According to r2SCAN+rVV10, a surface O atom (bonded to 5 Mg, and to B of the adsorbate; 0.3 Å above the adsorbate-free surface's top heavy atom) beside reacted B2H6 (rearranged) on clean MgO(100) surface (coverage 0.71 × 10¹⁴ cm⁻²) (remark: other products may be lower) has a shortest bond length O-Mg of 2.19 Å, a longest bond length O-Mg of 2.44 Å and a bond length O-B (to the adsorbate) of 1.46 Å.